DFT results

When CsLiMoO4 (P63) is calculated with DFT (r2SCAN), the enthalpy of formation is -2.32 eV atom⁻¹. We ran hybrid DFT (HSE06) on monoclinic CoRh4PtNi2 (Cm, #8) (remark: doubtful: it includes the strain energy of another functional's geometry) and found that its enthalpy of formation is -0.17 eV atom⁻¹. We ran DFT-PBEsol on monoclinic Li2Ba2ThS5 (C2/m, #12) and found that its enthalpy of formation is -1.91 eV atom⁻¹. When cubic Fe12CoNi3 (Pm-3m, #221) is calculated with DFT-PBEsol, the enthalpy of formation is 0.04 eV atom⁻¹. We ran DFT-PBEsol on triclinic Ca4MnCoTa2O12 (P-1, #2) (remark: doubtful) and found that its enthalpy of formation is -2.71 eV atom⁻¹. We ran hybrid DFT (HSE06) on monoclinic SrCa3Zn (Cm, #8) (remark: doubtful: it includes the strain energy of another functional's geometry) and found that its enthalpy of formation is -0.06 eV atom⁻¹. We ran DFT-PBEsol on tetragonal Pd2CoCuIn8 (I4/mmm, #139) and found that its enthalpy of formation is -0.20 eV atom⁻¹. We ran HSE06+D3(BJ) on monoclinic Ga2Te3Se2 (C2/m, #12) and found that its enthalpy of formation is -0.35 eV atom⁻¹. When SnGeTe3 (P-31m) is calculated with DFT (r2SCAN) (remark: doubtful: it includes the strain energy of another functional's geometry), the enthalpy of formation is -0.16 eV atom⁻¹. We ran hybrid DFT (HSE06) on cubic IrRhZnAl (P-43m, #215) and found that its enthalpy of formation is -0.90 eV atom⁻¹. When tetragonal Y5PtAu4 (P4/mmm, #123) is calculated with vdW-DF3-opt2 (remark: doubtful: it includes the strain energy of another functional's geometry), the enthalpy of formation is -0.97 eV atom⁻¹. When La4AuBr5 (C2/m) is calculated with PET-OMat-S (machine-learned potential), the enthalpy of formation is -1.63 eV atom⁻¹. We ran DFT (r2SCAN) on monoclinic FrCdI3 (C2/m, #12) and found that its enthalpy of formation is -1.30 eV atom⁻¹. We ran DFT-PBEsol on rhombohedral Ta4MoS10 (R3m, #160) (remark: doubtful: it includes the strain energy of another functional's geometry) and found that its enthalpy of formation is -1.17 eV atom⁻¹. We ran DFT (r2SCAN) on K2SrZn2SeS3 (Cm) and found that its enthalpy of formation is -1.44 eV atom⁻¹. When rhombohedral CoPdSi4 (R-3m, #166) is calculated with DFT (r2SCAN), the enthalpy of formation is -0.30 eV atom⁻¹. When tetragonal LiAgSc2Se4 (I-4, #82) is calculated with PET-OMAD-S (machine-learned potential), the enthalpy of formation is -1.17 eV atom⁻¹. We ran MACE-MPA-0 (machine-learned potential) on monoclinic Al6PAs2Sb3 (Cm, #8) and found that its enthalpy of formation is -0.31 eV atom⁻¹. When monoclinic SrCa3Ru2Ga2 (Cm, #8) is calculated with PET-OMAD-S (machine-learned potential), the enthalpy of formation is -0.21 eV atom⁻¹. We ran hybrid DFT (HSE06) on tetragonal Cs2OsO4 (I-42m, #121) and found that its enthalpy of formation is -1.29 eV atom⁻¹. When NbTi2Te5Se (Cm) is calculated with r²SCAN+SOC (remark: doubtful: it includes the strain energy of another functional's geometry), the enthalpy of formation is -0.78 eV atom⁻¹. We ran hybrid DFT (HSE06) on orthorhombic WPd3 (Pmmn, #59) (remark: doubtful: it includes the strain energy of another functional's geometry) and found that its enthalpy of formation is -0.07 eV atom⁻¹. When InGa4As5 (Cm) is calculated with PET-OMat-S (machine-learned potential), the enthalpy of formation is -0.30 eV atom⁻¹. When orthorhombic Ga4B2P4SbAs (C222, #21) is calculated with DFT-PBEsol, the enthalpy of formation is -0.06 eV atom⁻¹. When MoPt2-type WPt2 is calculated with DFT (r2SCAN), the enthalpy of formation is -0.35 eV atom⁻¹. When monoclinic Mg2Ge2PAs3 (C2, #5) is calculated with hybrid DFT (HSE06), the enthalpy of formation is -0.36 eV atom⁻¹. When hexagonal BaZnGa (P63/mmc, #194) is calculated with DFT-PBEsol, the enthalpy of formation is -0.30 eV atom⁻¹. We ran MACE-MPA-0 (machine-learned potential) on cubic Fe4SiGe3 (Im-3m, #229) and found that its enthalpy of formation is -0.07 eV atom⁻¹. We ran rev-vdW-DF2 on HfZr2S3Se3 (Cm) and found that its enthalpy of formation is -1.54 eV atom⁻¹. When monoclinic Al6NAsSb4 (C2, #5) is calculated with r²SCAN+D3(BJ)-ATM, the enthalpy of formation is -0.31 eV atom⁻¹. We ran hybrid DFT (HSE06) on B11 TiAu (P4/nmm, #129) (remark: doubtful: it includes the strain energy of another functional's geometry) and found that its enthalpy of formation is -0.44 eV atom⁻¹. We ran LAK on TiO2 (P63/mmc) (remark: doubtful: it includes the strain energy of another functional's geometry) and found that its enthalpy of formation is -3.25 eV atom⁻¹. Experiment gives TiO2 (phase not stated) a formation enthalpy of -944.7 kJ/mol (298 K).